First-principles data

According to PBEsol, ordered Cs<sub>0.25</sub>K<sub>0.75</sub>ScTe<sub>2</sub> in Imm2 has a calculated E<sub>g</sub> of 0.69 eV.
At the rev-vdW-DF2 level, hafnium replacing titanium (Hf<sub>Ti</sub>) (next to 1 Ru) in Ti<sub>4</sub>TaRu in C2/m (sublattice concentration 1/24) (remark: doubtful: it includes the strain energy of another functional's geometry) shows a ΔE<sub>sub</sub> of 0.28 eV.
At the r2SCAN level, titanium replacing gallium (Ti<sub>Ga</sub>) in chalcopyrite copper gallium sulfide (6.25% Ti-doped) shows a net spin magnetisation per cell of 1 μB and a maximum site-projected spin moment of 0.803 μB.
At the TM level, germanium replacing bismuth (Ge<sub>Bi</sub>) in LaYBi<sub>2</sub> in R-3m (sublattice concentration 1/14) (remark: doubtful: it includes the strain energy of another functional's geometry) shows a ΔE<sub>sub</sub> of 0.69 eV.